crystal, space group, system, theory, remark, ⁹¹Zr isotropic hyperfine coupling constant [MHz]
m-zirconia, -, "Cl atom occupying an O lattice site adjacent to an O vacancy defect (Cl_O–Vac_O), charge -2, spin 1/2, on the O site with 4 Zr at a mean 2.21 Å and the O site with 3 Zr at a mean 2.09 Å, about C1 symmetry, nucleus: Zr with 7 O at 2.06 to 2.25 Å, 3.44 Å from the atom with the most spin", PBEsol on HSE06 geometries, "hardly checked against measurements for such a metal; much of the isotropic part may be the PAW potential's error; the isotropic part is numerically unsure by about 3 MHz; the orbital term is left out, and may be large; the isotropic part lacks core polarization", -4.92
zircon-type ZrSiO4, -, "N atom occupying an O lattice site (N_O), charge 0, spin 1/2, about Cs symmetry, nucleus: Zr with 7 O at 2.12 to 2.30 Å and 1 N at 2.19 Å, 2.19 Å from the atom with the most spin", DD-PBE0 on HSE06 geometries, the isotropic part is numerically unsure by about 3 MHz; the isotropic part lacks core polarization, 14.0
HfZrO4 (HZO), No. 7, "Hf vacancy defect (Vac_Hf), polar orthorhombic phase, Hf and Zr in alternate (001) planes, charge -1, spin 1/2, about C1 symmetry, nucleus: Zr with 7 O at 2.02 to 2.42 Å, 2.42 Å from the atom with the most spin", DD-PBE0 on HSE06 geometries, the state is in doubt; the isotropic part is numerically unsure by about 3 MHz; the isotropic part lacks core polarization, 0.78